First-principles data

At the r2SCAN level, Cu7Si2 (C2/c) shows a bulk modulus of 162 GPa.

At the r2SCAN level, HfZr2Pd2 (P4/nmm) shows a bulk modulus of 135 GPa.

According to r2SCAN, Li2Zn5TiS8 (P-4) has a bulk modulus of 58 GPa.

According to r2SCAN+rVV10, Sc6S7 (P-3) has a bulk modulus of 74 GPa.

According to r2SCAN, LiNiSn (F-43m) has a bulk modulus of 73 GPa.

At the r2SCAN+rVV10 level, In4Se5S (I-4m2) shows a bulk modulus of 49 GPa.

At the r2SCAN level, Ti2Ir2PtZn (C2/m) shows a bulk modulus of 233 GPa.

At the r2SCAN level, ZnAl2As2Te (Cc) shows a bulk modulus of 65 GPa.

According to r2SCAN+rVV10, Sn7Te8 (P4/mmm) has a bulk modulus of 44 GPa.

According to r2SCAN, Nb5CoGa2 (I4/mcm) has a bulk modulus of 173 GPa.

At the r2SCAN level, HgSnSCl2 (Cmcm) shows a bulk modulus of 34 GPa.

At the r2SCAN level, Li4Ca3Si2N6 (P-1) shows a bulk modulus of 99 GPa.

According to r2SCAN+U+rVV10, La5W2O12 (C2/m) has a bulk modulus of 154 GPa.

At the r2SCAN+U level, Nb7V8AsO32 (P1) shows a bulk modulus of 225 GPa.

At the r2SCAN+rVV10 level, Ag2MgSiSe4 (I-42m) shows a bulk modulus of 57 GPa.

At the r2SCAN+rVV10 level, La4Pt2ThTe8 (I-4) shows a bulk modulus of 60 GPa.